Crystal  Symmetry  System  Functional  Volume [Å³ per atom]
CaMgGe3  Pmn21, No. 31  -  DFT (PBEsol)  24
AgCuHgSiSe4  I-4  -  AM05  24
MgIr2Ga  P4/mmm  -0.75% biaxial strain in the (100) plane  PET-OMAD-S (machine-learned potential)  14
InGaPSb  P3m1  -2% biaxial strain in the (0001) plane  r2SCAN meta-GGA  27
YInCu  I4mm  -  DFT (PBEsol)  20
ZrTiMo2N4  Pmmm, No. 47  -  SevenNet-l3i5 (machine-learned potential)  11
ZrNbAl4  F-43m  +1% biaxial strain in the (001) plane  r²SCAN+rVV10  17
Ta3CN2  Amm2, No. 38  -  MACE-MPA-0 (machine-learned potential)  12